DFT results

Crystal & Case & Functional & Remark & Band position (harmonic approximation) [1/cm] \\
\hline
α-cristobalite SiO2(101) with 4.9 single silanols per nm² & band of the bend of OH bonded to Hf and Si (one mode per cell) at the reacting site after the step O-HfCl3* + H → O-HfCl2* + HCl (earlier: HfCl4 binds at O-H and loses Cl as HCl), 1.6 nm² cell & r²SCAN+rVV10 & such values missed their lab check in r2SCAN+rVV10; the product may have lower forms & 1103 \\